Calculated properties

Q: What does r2SCAN+rVV10 give for trigonal BiNbSb₂Te₆ (P3̄m1)?
A: The mean atomic volume is 31 Å3/atom.

Q: What does r2SCAN+U+rVV10 give for TiCO3 (C2/m)?
A: The mean atomic volume is 14 Å3/atom.

Q: What does r2SCAN+U give for rhombohedral CuVO₃ (R3c)?
A: The mass density is 5.37 g/cm^3 and the decomposition energy (negative if stable) is 78 meV atom⁻¹.

Task: estimate the r2SCAN result for CrTaN2 (R-3m).
Answer: mean atomic volume 10 Å3/atom

Task: estimate the r2SCAN result for a hexagonal Ti₂Mn₃Al(112̄2) slab (P6₃/mmc).
Answer: surface energy per unit area 2.0 J/m^2

Q: What does r2SCAN give for MnFeGe2 (P21)?
A: The mean atomic volume is 14 Å3/atom.

Task: estimate the a learned potential, on a structure that the potential relaxed and DFT didn't result for NiGaSbS4 (P-1).
Answer: MLIP-relaxed volume (no DFT relaxation) 21.91 Å3/atom, energy of formation ΔE_f from a machine-learned interatomic potential at the geometry optimized with that potential rather than DFT -0.435 eV per atom and ML-potential decomposition energy (negative if stable, structure relaxed by the potential and not by DFT) 133 meV atom⁻¹

Q: What does r2SCAN+rVV10 give for orthorhombic Y₄As₂Se₃ (Immm)?
A: The theoretical band-gap energy is 0.5 eV.

Q: What does r2SCAN+rVV10 give for trigonal SnNbSe₄ (P312)?
A: The E_form is -0.7 eV per atom.

Q: What does r2SCAN give for monoclinic PdAl₂O₄ (C2/m)?
A: The theoretical band-gap energy is 0.0 eV.

Task: estimate the rev-vdW-DF2 result for Sn4SbSe7 (Cm).
Answer: E_form -0.4 eV per atom

Q: What does r2SCAN+U give for tetragonal CaLaFeO₄ (P4/nmm)?
A: The compression modulus is 150 GPa.

Q: What does r2SCAN give for tetragonal Zr₄TaWTc₄C₅ (P4mm)?
A: The E_form is -0.6 eV per atom.

Task: estimate the r2SCAN+rVV10 result for orthorhombic BiIrS₃ (Pnma).
Answer: net spin moment 0.0 μB per atom

Task: estimate the PBEsol result for trigonal Sr₇Ni₂Pd₁₅ (P3̄m1) (remark: the magnetic order is undecided).
Answer: highest magnetic moment on any atom 0.53 Bohr magnetons, magnetization 0.00 T, magnitude of the spin polarization at the Fermi level 0.00 % and magnetic energy difference ΔE = E_other − E_FM (lowest-energy other order) -1 meV per magnetic atom

Q: What does r2SCAN give for cubic Be₄N₂Se (Fd3̄m)?
A: The mean atomic volume is 9 Å3/atom.